{"compound": "hydroxylated wurtzite ZnO(0001) (5.6 bridging OH/nm²)", "system": "band of the antisymmetric C-H stretch of CH3 bonded to Si (6 modes per cell) at the reacting site after the step O-H* + SiMe3(NMe2) → O-SiMe3* + HNMe2, cell area 1.1 nm²", "method": "rev-vdW-DF2", "remark": "not checked against measurements; the slab has an unscreened polarization field; the product may have lower forms", "infrared intensity per cell for polarization perpendicular to the surface [km/mol]": 35}
{"compound": "Si(100)-(2×1), with one H on each dimer atom", "system": "band of the bend of SiH bonded to three Si (2 modes per cell) at the reacting site before the step Si-H* + HfCl4 → Si-HfCl3* + HCl, 1.2 nm² cell", "method": "GGA-PBEsol", "remark": "not checked against measurements; rough, from few k-points", "IR intensity per cell summed over both in-plane directions [km/mol]": 580}
{"compound": "a-SiO₂ with 4.1 surface OH sites per nm²", "system": "band of the torsion of OH bonded to Si (one mode per cell) at the reacting site after the step O-H* + O-Hf(C5H5)(NMe2)2* → (O)2Hf(C5H5)(NMe2)* + HNMe2 (earlier: HfCp(NMe2)3 binds at O-H and loses NMe2 as HNMe2), cell area 1.5 nm²", "method": "r2SCAN+rVV10", "remark": "not checked against measurements; one small patch, and a learned potential made the glass; the product may have lower forms", "infrared intensity per cell for polarization perpendicular to the surface [km/mol]": 14}
{"compound": "hydroxylated monoclinic HfO2(-111), with 2.3 terminal OH and 2.3 bridging OH per nm²", "system": "band of the antisymmetric C-H stretch of CH3 bonded to Si (6 modes per cell) at the reacting site after the step O-H* + SiMe3Cl → O-SiMe3* + HCl, 1.3 nm² cell", "method": "r2SCAN+rVV10", "remark": "not checked against measurements; the product may have lower forms", "infrared intensity per cell for polarization perpendicular to the surface [km/mol]": 19}
{"compound": "clean Si0.5Ge0.5(001)-2×1", "system": "band of the bend of SiH bonded to Ge and two Si (2 modes per cell) at the reacting site after the step AsH3(g) → AsH2* + H* (at the two atoms of one dimer (bare Si and bare Si)), 2.5 nm² cell", "method": "r2SCAN+rVV10", "remark": "not checked against measurements; this method's intensities are noisy on Si and Ge, and weak ones by twofold or more; the product may have lower forms", "infrared intensity per cell for polarization perpendicular to the surface [km/mol]": 0.3}
{"compound": "Ge(111):H", "system": "band of the Ge-H stretch of GeH bonded to three Ge (one mode per cell) at the reacting site before the step AsH3(g) + H* → AsH2* + H2(g) (at a surface Ge atom), cell area 1.2 nm²", "method": "GGA-PBEsol", "remark": "not checked against measurements", "infrared intensity per cell for polarization perpendicular to the surface [km/mol]": 22}
{"compound": "β-Si₃N₄(0001) covered with NH₂ (6.0 nm⁻²) and NH (6.0 nm⁻²)", "system": "band of the Si-N stretch of NH2 bonded to Mo and Si (mixed with the motion of the slab's own bonds; one mode per cell) at the reacting site after the step Mo(CO)6 → Mo(CO)5* + CO, cell area 1.5 nm²", "method": "GGA-PBEsol", "remark": "not checked against measurements; the product may have lower forms", "infrared intensity per cell for polarization perpendicular to the surface [km/mol]": 61}
{"compound": "fluorinated α-Al2O3(1-102), with 8.2 terminal F and 8.2 bridging F per nm²", "system": "band of the Al-F stretch of F bonded to Al (mixed with the motion of the slab's own bonds; the higher in wavenumber of 2 such; one mode per cell), cell area 1.2 nm²", "method": "GGA-PBEsol", "remark": "not checked against measurements", "infrared intensity per cell for polarization perpendicular to the surface [km/mol]": 530}
{"compound": "AlN(0001) with 0.75 ML OH and 0.25 ML H₂O on the top-layer Al atoms", "system": "band of the wag of OH2 bonded to Al (the higher in wavenumber of 2 such; 2 modes per cell), cell area 1.0 nm²", "method": "r2SCAN+rVV10", "remark": "not checked against measurements; the slab has an unscreened polarization field; noisy force constants", "infrared intensity per cell for polarization perpendicular to the surface [km/mol]": 280}
{"compound": "zinc-blende ZnS(110), with one H2S for each top Zn, a third of them split into SH and H", "system": "band of the wag of SH2 bonded to Zn (the lower in wavenumber of 2 such; 3 modes per cell), 1.2 nm² cell", "method": "GGA-PBEsol", "remark": "not checked against measurements; rough, from few k-points", "IR intensity per cell summed over both in-plane directions [km/mol]": 43}
{"compound": "bare Ru(0001) surface", "system": "band of the skeletal bend at N bonded to two C and two Ru (mixed with the antisymmetric Ru-N stretch of N bonded to two C and two Ru; skeletal bend at Ru bonded to N and 9 Ru; the 2nd highest in wavenumber of 3 such; one mode per cell) at the reacting site before the step NMe2* + H* → HNMe2 (earlier: HNMe2 dissociates at a bond to H), cell area 1.0 nm²", "method": "r2SCAN+rVV10", "remark": "not checked against measurements", "infrared intensity per cell for polarization perpendicular to the surface [km/mol]": 0.2}
{"compound": "GaN(0001), with NH2 on three in four of the top Ga atoms and NH3 on the rest", "system": "band of the rock of NH2 bonded to Ga (mixed with the wag of NH2 bonded to Ga; the 3rd highest in wavenumber of 3 such; 2 modes per cell), 1.0 nm² cell", "method": "rev-vdW-DF2", "remark": "not checked against measurements; the slab has an unscreened polarization field", "infrared intensity per cell for polarization perpendicular to the surface [km/mol]": 0.0}
{"compound": "clean Si0.75Ge0.25(001)-2×1", "system": "band of the Si-Si stretch of SiH2 bonded to two Si (mixed with the motion of the slab's own bonds; Si-Si stretch of SiH2 bonded to Si; one mode per cell) at the reacting site after the step Si2H6(g) → Si2H5* + H* (at the two atoms of one dimer (bare Si and bare Si)), 2.4 nm² cell", "method": "r2SCAN+rVV10", "remark": "not checked against measurements; this method's intensities are noisy on Si and Ge, and weak ones by twofold or more; the product may have lower forms", "infrared intensity per cell for polarization perpendicular to the surface [km/mol]": 0.0}
{"compound": "hydrogen-terminated Si-face 4H-SiC(0001) surface (one H on each surface Si)", "system": "band of the Si-H stretch of SiH bonded to three C (the lower in wavenumber of 2 such; 2 modes per cell) at the reacting site after the step Si-H* + HfCl4 → Si-HfCl3* + HCl, cell area 1.0 nm²", "method": "GGA-PBEsol", "remark": "not checked against measurements; the product may have lower forms; rough, from few k-points", "IR intensity per cell summed over both in-plane directions [km/mol]": 520}